Computed values

HSE06 predicts that monoclinic Sn4S2SeTe (space group C2/m, No. 12) has a theoretical band-gap energy of 0.0 eV.

HSE06 predicts that Ni2AuZn (space group Cmmm) has a theoretical band-gap energy of 0.0 eV.

LC-ωPBE predicts that Pt4I3Br5 (space group P1) has a theoretical band-gap energy of 7.3 eV.

GFN1-xTB (tight binding) gives CSi9 (space group I-4) a theoretical band-gap energy of 0.9 eV.

HSE06 predicts that trigonal calcium magnesium oxide (CaMgO2) (space group P3_121, No. 152) has a theoretical band-gap energy of 5.1 eV.

PBEsol gives triclinic Ag2CuSbO4 (space group P1, No. 1) a theoretical band-gap energy of 0.0 eV.

DD-RSH-CAM predicts that K2NiF4-type Ba2SnO4 (+1.6% biaxial strain in the (001) plane) has a theoretical band-gap energy of 5.6 eV.

HSE06 predicts that Ir5In (space group P-62m) has a theoretical band-gap energy of 0.0 eV.

PBE0@PBE predicts that rhombohedral Li4NCl (space group R-3m, No. 166) (+1% biaxial strain in the (0001) plane, other dimensions held) has a theoretical band-gap energy of 3.6 eV.

r²SCAN gives tetragonal scandium aluminum nitride (ScAl2N3) (space group I-4m2, No. 119) (at 5 GPa) a theoretical band-gap energy of 2.8 eV.

HSE06 gives hexagonal ordered W0.75Mo0.25Se2 (space group P-6m2, No. 187) (+2.4% biaxial strain in the (0001) plane) a theoretical band-gap energy of 0.9 eV.

HSE06 gives rhombohedral Pb3Sn2S2Se3 (space group R3m, No. 160) (-1% biaxial strain in the (11-20) plane) a theoretical band-gap energy of 0.2 eV.

rVV10 gives rhombohedral yttrium bismuth oxide (Y6BiO12) (space group R-3, No. 148) a theoretical band-gap energy of 0.0 eV.

HSE06+D3(BJ) gives trigonal tantalum tungsten vanadium sulfide (TaWV2S8) (space group P3m1, No. 156) a theoretical band-gap energy of 0.0 eV.

PBEsol+D3(BJ) predicts that trigonal indium gallium aluminum antimonide (InGaAl4Sb6) (space group P3m1, No. 156) has a theoretical band-gap energy of 0.2 eV.

r²SCAN+D3(BJ) predicts that HgGa4P4Se (space group R3m) (+1.5% biaxial strain in the (0001) plane, other dimensions held) has a theoretical band-gap energy of 1.2 eV.